Computed values

amorphous InGaZnO4 of low density (5.53 g/cm³), In atom (bonded to 6 O; 3.57 Å from the defect) at an O vacancy holding one H (charge +1; as H on metal; the missing O was bonded to 3 In and 1 Ga; nearest metals Ga at 1.9 Å, In at 2.2 Å, In at 2.4 Å, In at 2.6 Å and Zn at 3.3 Å) by r²SCAN (remark: not checked against measurements; a learned potential made the glass; includes a lasting rearrangement of the glass; without the cell's charged background, about 0.2 eV higher per unit of positive charge; with the core hole its sign may differ) -> In 1s XPS binding energy shift (initial-state approximation) referenced to the mean of all In sites in the defect-free film -0.20 eV, In 1s binding energy shift in the initial-state approximation, relative to the same atom without the defect 0.04 eV
a-In–Ga–Zn–O with cation ratio In:Ga:Zn = 4:2:3, In atom (bonded to 5 O; to 6 O without the defect; 2.13 Å from the defect) at an O vacancy holding one H (charge -1; as H on metal; the missing O was bonded to 1 In, 1 Ga and 2 Zn; nearest metals In at 1.4 Å, In at 2.1 Å, In at 2.1 Å, Zn at 3.0 Å and Ga at 3.4 Å) by r²SCAN (remark: not checked against measurements; a learned potential made the glass; metals trap two of the electrons, and in HSE06 such forms are almost never as stable as charge +1; without the cell's charged background, about 0.2 eV higher per unit of positive charge; with the core hole its sign may differ) -> In 1s XPS binding energy shift (initial-state approximation) referenced to the mean of all In sites in the defect-free film 0.33 eV, In 1s binding energy shift in the initial-state approximation, relative to the same atom without the defect 0.40 eV
amorphous form of In$_2$O$_3$, In atom (bonded to 6 O; 3.71 Å from the defect) at interstitial H (charge -1; as H on metal; nearest metals In at 1.8 Å, In at 2.0 Å, In at 2.2 Å, In at 3.0 Å and In at 3.4 Å) by r²SCAN (remark: not checked against measurements; a learned potential made the glass; usually not the lowest form at this charge; includes a lasting rearrangement of the glass; without the cell's charged background, about 0.2 eV higher per unit of positive charge; with the core hole its sign may differ) -> In 1s XPS binding energy shift (initial-state approximation) referenced to the mean of all In sites in the defect-free film -0.35 eV, In 1s binding energy shift in the initial-state approximation, relative to the same atom without the defect -0.09 eV
a-In–Ga–Zn–O with cation ratio In:Ga:Zn = 2:1:1, In atom (bonded to 5 O; to 6 O without the defect; 2.68 Å from the defect) at interstitial H (charge -1; as a hydroxyl; nearest metals In at 2.7 Å, In at 2.8 Å, In at 2.9 Å, Ga at 2.9 Å and Ga at 2.9 Å) by r²SCAN (remark: not checked against measurements; a learned potential made the glass; metals trap two of the electrons, and in HSE06 such forms are almost never as stable as charge +1; includes a lasting rearrangement of the glass; without the cell's charged background, about 0.2 eV higher per unit of positive charge; with the core hole its sign may differ) -> In 1s XPS binding energy shift (initial-state approximation) referenced to the mean of all In sites in the defect-free film 0.43 eV, In 1s binding energy shift in the initial-state approximation, relative to the same atom without the defect 0.52 eV
a-In–Ga–Zn–O with cation ratio In:Ga:Zn = 10:1:1, In atom (bonded to 4 O; 3.08 Å from the defect) at an O vacancy holding one H (charge +1; as H on metal; the missing O was bonded to 3 In; nearest metals In at 2.0 Å, In at 2.3 Å, In at 2.4 Å, In at 3.1 Å and In at 3.6 Å) by r²SCAN (remark: not checked against measurements; a learned potential made the glass; without the cell's charged background, about 0.2 eV higher per unit of positive charge; with the core hole its sign may differ) -> In 1s XPS binding energy shift (initial-state approximation) referenced to the mean of all In sites in the defect-free film 0.64 eV, In 1s binding energy shift in the initial-state approximation, relative to the same atom without the defect 0.01 eV
a-In–Ga–Zn–O with cation ratio In:Ga:Zn = 3:1:1, In atom (bonded to 6 O; 2.58 Å from the defect) at interstitial H (charge +1; as a hydroxyl; nearest metals In at 2.4 Å, In at 2.5 Å, In at 2.6 Å, Ga at 3.1 Å and In at 3.1 Å) by r²SCAN (remark: not checked against measurements; a learned potential made the glass; without the cell's charged background, about 0.2 eV higher per unit of positive charge; with the core hole its sign may differ) -> In 1s XPS binding energy shift (initial-state approximation) referenced to the mean of all In sites in the defect-free film -0.04 eV, In 1s binding energy shift in the initial-state approximation, relative to the same atom without the defect 0.38 eV
amorphous indium-gallium oxide (1:1 In:Ga), In atom (bonded to 5 O; to 6 O without the defect; 2.21 Å from the defect) at an O vacancy (charge 0; the missing O was bonded to 3 In and 1 Ga; nearest metals Ga at 1.8 Å, In at 1.8 Å, In at 2.2 Å, In at 2.5 Å and Ga at 3.3 Å) by r²SCAN (remark: not checked against measurements; a learned potential made the glass; with the core hole its sign may differ) -> In 1s XPS binding energy shift (initial-state approximation) referenced to the mean of all In sites in the defect-free film 0.59 eV, In 1s binding energy shift in the initial-state approximation, relative to the same atom without the defect 0.41 eV
amorphous indium-gallium oxide (3:1 In:Ga), In atom (bonded to 6 O; 3.17 Å from the defect) at interstitial H (charge +1; as a hydroxyl; nearest metals In at 2.6 Å, In at 2.7 Å, In at 2.8 Å, In at 2.9 Å and In at 3.0 Å) by r²SCAN (remark: not checked against measurements; a learned potential made the glass; includes a lasting rearrangement of the glass; without the cell's charged background, about 0.2 eV higher per unit of positive charge; with the core hole its sign may differ) -> In 1s XPS binding energy shift (initial-state approximation) referenced to the mean of all In sites in the defect-free film 0.42 eV, In 1s binding energy shift in the initial-state approximation, relative to the same atom without the defect -0.12 eV
a-In–Ga–Zn–O with cation ratio In:Ga:Zn = 2:1:2, In atom (bonded to 6 O; to 5 O without the defect; 2.81 Å from the defect) at interstitial H (charge -1; as a hydroxyl; nearest metals Zn at 2.5 Å, In at 2.6 Å, Ga at 2.6 Å, Zn at 2.6 Å and Zn at 2.7 Å) by r²SCAN (remark: not checked against measurements; a learned potential made the glass; it may ionize in a larger cell; metals trap two of the electrons, and in HSE06 such forms are almost never as stable as charge +1; without the cell's charged background, about 0.2 eV higher per unit of positive charge; with the core hole its sign may differ) -> In 1s XPS binding energy shift (initial-state approximation) referenced to the mean of all In sites in the defect-free film -0.14 eV, In 1s binding energy shift in the initial-state approximation, relative to the same atom without the defect -0.11 eV